First-principles data

- a-HfO2 (6.7 OH/nm²), reaction [C7H7N]H* + Hf(NMe2)4 → [C7H7N]Hf(NMe2)3* + HNMe2 (Hf(NMe2)4 = tetrakis(dimethylamido)hafnium) at a full inhibitor layer of p-toluidine (bound by toluidine + OH* → C7H8N* + H2O; 4.2 per nm²), less one molecule per cell,, surface cell area 1.19 nm²: ωB97M-V//r2SCAN+rVV10 (remark: not checked against measurements; one patch of a glass that a learned potential made; other bonds change too) reaction energy to the adsorbed products, relative to the separated reactants 0.37 eV, reaction energy from the separated reactants to the separated products -0.43 eV